Computed values

Crystal & Symmetry & Case & Functional & Remark & Result \\
\hline
V_O containing one H in amorphous In_1Ga_3Zn_6O_x & - & mean value over the sites & HISS & a learned potential made the glass; not checked against measurements & lowest single-hop barrier (charge +1, from H on metal to a hydroxyl) 1.51 eV; lowest single-hop barrier (charge +1, H moves among the metals) 1.53 eV \\
gas-phase dissociative ionization e⁻ + MoOCl(NMe2) → MoCl(NMe2)⁺ + O + 2 e⁻ & - & - & B2GP-PLYP-D3(BJ)//ωB97X-D3(BJ) & not checked against measurements; a ground state's spin is unsure & thermochemical threshold energy at 0 K 13.61 eV \\
an isolated pair of neutral Se and Te atoms & - & lowest electronic state found, spin-unrestricted & scalar-relativistic r2SCAN & - & expectation value of S² (2.2 Å apart) 2.01 \\
amorphous InGaZnO$_{4}$ & - & O atom (neighbours Zn at 1.89 Å (which has 4 O), Zn at 2.03 Å (4 O), Zn at 2.04 Å (3 O), In at 2.45 Å (6 O); 2.59 Å from the defect) at an O vacancy (charge 0; the missing O was bonded to 1 In and 3 Zn; nearest metals Zn at 1.6 Å, Zn at 1.8 Å, In at 1.9 Å, Zn at 2.5 Å and Ga at 3.3 Å) & r2SCAN meta-GGA & not checked against measurements; a learned potential made the glass; with the core hole its sign may differ & initial-state O 1s binding-energy shift (relative to its element's mean in the defect-free film) 0.05 eV; initial-state O 1s binding-energy shift (relative to the same atom without the defect) 0.55 eV \\
β-Si3N4(0001) with 6.0 Si-H and 6.0 NH per nm² & - & reaction Si-H* + SiMe3(NMe2) → Si-NMe2* + SiHMe3 (SiMe3(NMe2) = (dimethylamino)trimethylsilane), 1.50 nm² cell & optB88-vdW//r2SCAN+rVV10 & r2SCAN+rVV10 missed its lab check on barriers & activation barrier (from the adsorbed state) 2.24 eV; transition-state energy (relative to the separated reactants) 1.52 eV \\
clean anatase TiO$_{2}$(101) with adsorbed HF & - & not dissociated, surface concentration 0.86E14 cm-2 & RPBE-D3//r2SCAN+rVV10 & not checked against measurements & adsorption energy (negative if bound) -0.50 eV \\
single Al atom on suspended single-layer 1H-MoTe$_{2}$ with one V_Te in the top face & - & - & r2SCAN+rVV10 & not checked against measurements & barrier to pass through the sheet from where it lands (from above) 3.22 eV; barrier to pass through the sheet from where it lands (from below) 1.15 eV \\
F on O's site in a stack of orthorhombic Hf0.5Zr0.5O2 between TiN(111) electrodes with 5.6 more O per nm² & - & 2.0 Å from the electrode's outer plane at interface 1, at a site bonded to 2 Hf + 3 Ti, 6.3×10¹³ per cm² & HSE06 hybrid DFT & one site in one model; the defect moves or rebonds away from this site; run without spin & number of Bader electrons that the electrode gains from the defect 0.35; Bader charge of the F atom -0.87 e \\
gaseous Ta(NH2NH)Br4 & - & - & ωB97X-D3(BJ) & - & dipole moment 6.77 D \\
reaction of adsorbed NH$_{2}$ with adsorbed O to form adsorbed NH and adsorbed OH on the Al-terminated (110) facet of Al$_{3}$Ta & - & - & RPBE//rev-vdW-DF2 & not checked against measurements & reaction energy (each species adsorbed separately) 0.40 eV \\
amorphous In-Zn oxide (In:Zn = 1:3) & - & O atom (bonded to 3 In and 1 Zn; 3.85 Å from the defect) at interstitial H (charge -1; as a hydroxyl; nearest metals Zn at 2.2 Å, Zn at 2.4 Å, Zn at 2.4 Å, Zn at 2.4 Å and Zn at 2.4 Å) & r2SCAN meta-GGA & such values missed their lab check; a learned potential made the glass; it may ionize in a larger cell; metals trap two of the electrons, and in HSE06 such forms are almost never as stable as charge +1 & quadrupole coupling C_Q of ¹⁷O 2.18 MHz; field-gradient asymmetry η 0.61 \\
gaseous Ga(allyl)2 & - & name: bis(allyl)gallium & ωB97M-V without VV10//ωB97X-D3(BJ) & not checked against measurements & mean static electronic polarizability 18.2 Å³ \\
the gas-phase dissociation BH2(SiMe3) → BH2 + SiMe3 & - & - & r2SCAN-D4//ωB97X-D3(BJ) & not checked against measurements & bond dissociation energy at 0 K 3.44 eV \\
amorphous SiO$_{2}$ (OH/Si = 1/6, modeled as Si$_{36}$O$_{75}$H$_{6}$) & - & one CO molecule, site of lowest insertion energy in one supercell, nearest atom of the unperturbed glass 3.27 Å from its center, tightest contact C–O 3.13 Å, thermal motion neglected & r2SCAN+rVV10 & the glass is a bond-switching model & Bader charge of the molecule 0.00 e; bond length in the molecule 1.136 Å; largest displacement of an atom of the glass 0.05 Å; strain energy of the glass 0.00 eV \\
Al-doped HfO2/SiO2 on Si(001) & - & O atom (bonded to 2 Si at 1.59 to 1.66 Å with an angle of 150°; 3.3 Å from the defect's centre; 1.0 Å into the amorphous SiO2 from the Si/SiO2 interface at the channel's upper face) at a Si dangling bond (backed by three Si) (charge -1; 0.3 Å into the Si from the Si/SiO2 interface at the channel's upper face) in a stack & PBEsol ΔSCF on HSE06 geometries & atoms' shifts narrowly missed their lab check; one small model of the interface & core-level O 1s binding-energy shift (relative to the mean line inside the amorphous SiO2 on the channel's upper face without the defect) -1.09 eV; initial-state part of the O 1s shift (relative to the mean line inside the amorphous SiO2 on the channel's upper face without the defect) -0.36 eV; final-state (screening) part of the O 1s shift (relative to the mean line inside the amorphous SiO2 on the channel's upper face without the defect) -0.73 eV \\
La,Ga-codoped polar orthorhombic (Pca2_1) Hf$_{0.5}$Zr$_{0.5}$O$_{2}$ with La on 6.25% and Ga on 6.25% of the cation sites and compensating vacancies on 3.12% of the O sites & - & relaxed lattice parameters and positions (zero stress), one Hf$_{14}$Zr$_{14}$La$_{2}$Ga$_{2}$O$_{62}$ SQS, no configurational averaging & r2SCAN+rVV10 & - & volume per cation site 33.89 Å³; mean polar displacement of the anions from their fluorite sites 0.251 Å \\
Ir5 cluster adsorbed on clean TiC(100) & - & no reaction with the surface & r2SCAN+rVV10 & this method missed its lab check; a larger cell may hold a lower, longer shape; rests on an intact structure that is metastable against reacting with the surface & energy of the heaped or upright form less the flat-lying form 0.33 eV \\
alpha-quartz silicon dioxide & P3$_{2}$21 & oxygen–silicon divacancy ($\mathrm{V_{O}}$–$\mathrm{V_{Si}}$), charge +1, spin 1/2, about C1 symmetry, nucleus: Si with 4 O at 1.57 to 1.90 Å, 1.9 Å from the atom with the most spin & DD-PBE0 on HSE06 geometries & this charge is never the stable one; the isotropic part lacks core polarization & isotropic ²⁹Si hyperfine coupling a 12.3 MHz; axial ²⁹Si hyperfine coupling b (A∥ = a + 2b) -1.03 MHz \\
bare Cu(111) & - & band of the wag of CH2 bonded to C and S (mixed with the rock of CH3 bonded to C; one mode per cell) at the reacting site after the step EtSH → SEt* + H* (EtSH dissociates at a bond to H), 0.9 nm² cell & r2SCAN+rVV10 & not checked against measurements; the product may have lower forms & infrared intensity (per cell, field normal to the surface) 10 km/mol \\
zinc(II) selenide & F$\bar{4}$3m & Ca solute atom at an Zn lattice site, coherent TB on (111),, rotation twin, q = 0 & r2SCAN meta-GGA & - & Bader charge of Ca (on the site nearest the fault plane) 1.48 e; distance from Ca to its nearest atom (on the site nearest the fault plane) 2.744 Å; Bader charge of Ca (far from the fault) 1.48 e; distance from Ca to its nearest atom (far from the fault) 2.742 Å; relaxation volume (far from the fault) 20.9 Å³ \\
m-hafnia & - & Al-Sn pair ($\mathrm{Al_{Hf}}$–$\mathrm{Sn_{Hf}}$), q = -3 & r2SCAN meta-GGA & - & Bader charge of O (one atom 4.4 Å from the defect's centre) -1.34 e \\
gas-phase reaction SnCl(NH2)3 → SnCl(NH2)2 + NH2 & - & - & a collision-limit estimate on r2SCAN-D4//PBE0-D3(BJ) & not checked against measurements & log10 of an upper bound on the high-pressure rate constant in s⁻¹ (200 °C) -11.2; log10 of an upper bound on the high-pressure rate constant in s⁻¹ (300 °C) -6.0; log10 of an upper bound on the high-pressure rate constant in s⁻¹ (400 °C) -2.3 \\
Si(CH3)3(N(C(CH3)(NCH(CH3)2))(CH(CH3)2)) adsorbed on Co(0001) & - & - & rev-vdW-DF2 & - & longest C-C bond length within the adsorbate 1.53 Å; longest C-N bond length within the adsorbate 1.48 Å; N-Si bond length within the adsorbate 1.80 Å; longest Si-C bond length within the adsorbate 1.89 Å \\
Ag + Tl system (two neutral atoms in free space) & - & lowest electronic state obtained, classical binary collision, repulsive part of the potential only, thallium on silver at rest, incident energy in the lab frame & scalar-relativistic r2SCAN & not checked against measurements & nuclear stopping cross section (at 289 eV) 760 eV Å²; nuclear stopping cross section (at 868 eV) 1490 eV Å²; nuclear stopping cross section (at 2895 eV) 2850 eV Å²; nuclear stopping cross section (at 8684 eV) 4810 eV Å² \\